Simulation summary

When an O atom (neighbours Zn at 1.94 Å (which has 4 O), In at 2.07 Å (6 O), In at 2.14 Å (5 O)) in amorphous In-Ga-Zn oxide (In:Ga:Zn = 3:1:1) (defect-free, quenched sample 1, 1 eV broadening, energy scale calibrated to ZnO's measured peak) is calculated with LAK with a full core hole on r2SCAN geometries (remark: such values missed their lab check; a learned potential made the glass), the O K-edge absorption onset at a cross section of 0.25 Mb is 530.99 eV, the absorption-weighted mean photon energy ⟨E⟩ at the O K edge from 528 to 548 eV is 538.21 eV, the E$_{peak}$ (O K-edge XAS, peak 1 of 3) is 533.0 eV, the O K-edge absorption peak energy (2nd of 3 peaks) is 535.6 eV and the O K-edge absorption peak energy (3rd of 3 peaks) is 540.4 eV.
We ran PBE0-D3(BJ)//ωB97X-D3(BJ) on the gas-phase oxidative addition Ru(C2H5)Cp(CO) + NH3 → RuH(C2H5)(NH2)Cp(CO) (remark: the same calculation in ωB97M-V missed its lab check on transition metals' reaction enthalpies) and found that its enthalpy change of the reaction at 298 K is 75.7 kJ mol⁻¹.
We ran PBEsol at r2SCAN's lattice on the nitrogen–zinc complex ($\mathrm{N_{O}}$–$\mathrm{Zn_{Ga}}$) in indium gallium zinc oxide (InGaZnO$_{4}$) (P2/m) (Ga and Zn ordered in rows, charge +3, C1 symmetry, local vibrational mode: the highest of 3) (remark: its lab check passed, but had no case like this) and found that its harmonic vibrational frequency is 1080 cm^-1.
When Ge-Si bond breaking by HF$_{2}$⁻(aq) in SiGe modeled as a Ge(SiH$_{3}$)(OH)$_{2}$-SiH$_{3}$ cluster (4 further explicit waters, etchant at 1 mol/L, direct path with no adduct) is calculated with ωB97M-V/SMD//B3LYP-D4 (remark: this method missed its lab check; the change with temperature is unreliable; ωB97M-V's barriers for Ge and SiGe are far above those from measured etch rates), the ΔG‡(80 °C, largest rise from reactants or any earlier minimum) is 144.6 kJ mol⁻¹ and the log10 of the reaction rate per bond in 1/s from the Eyring equation at 80 °C with 1 M etchant is -8.5.
When the surface reaction PF$_{3}$* → PF$_{2}$* + F* on the Si-terminated PtSi(011) surface (axes b < a < c) is calculated with rev-vdW-DF2 (remark: not checked against measurements), the reaction energy for separately adsorbed reactants and products is -1.29 eV.
We ran rev-vdW-DF2//r2SCAN+rVV10 on SiHCl3 adsorbed on dried amorphous SiO2, with strained, exposed Si and 1.4 free OH per nm² (1.45 nm² cell) (remark: not checked against measurements; one patch of a glass that a learned potential made; the slab has a lower form) and found that its non-dissociative adsorption energy (negative if bound) is -0.51 eV.
We ran r2SCAN+rVV10 on the etch step (*Si)SiBr3 + HCl(g) → *SiH + SiBr3Cl(g) (HCl breaking the last Si-Si back bond) on Si(111) surface with each topmost Si atom bonded to one H atom (1.15 nm² cell) (remark: its k-points omit Γ, so the gap may be too wide) and found that its highest occupied level of the slab relative to the vacuum level before reaction is -5.34 eV, its slab conduction band minimum (CBM) including surface states, relative to vacuum, before reaction is -3.91 eV and its E$_{HOMO}$ − E$_{vac}$ of the slab (after the step, any gaseous product desorbed) is -5.05 eV.
When the ligand transfer O* + SF4 → O-SF3* + F*, which hands F to a top Cu atom (originally bonded to 1 O) on Cu$_{2}$O(111) at zero adsorbate coverage (1.24 nm² cell) is calculated with r2SCAN+rVV10, the F-Cu separation at the saddle point (bond formed in the reaction) is 1.87 angstrom, the S-O separation at the saddle point (bond formed in the reaction) is 1.97 angstrom, the S-F separation at the saddle point (bond broken in the reaction) is 2.00 angstrom and the minimum possible magnitude of the TS imaginary frequency is 110 cm^-1.